{"compound": "YCo₂GeC", "space_group": "Cmcm", "method": "r2SCAN", "mean net atomic charge of Y from Bader analysis [e]": 1.82, "mean net atomic charge of Co from Bader analysis [e]": -0.05, "mean net atomic charge of Ge from Bader analysis [e]": -0.43, "mean net atomic charge of C from Bader analysis [e]": -1.29}
{"compound": "beta-niobium subcarbide", "method": "r2SCAN", "mean net atomic charge of Nb from Bader analysis [e]": 0.99, "mean net atomic charge of C from Bader analysis [e]": -1.98}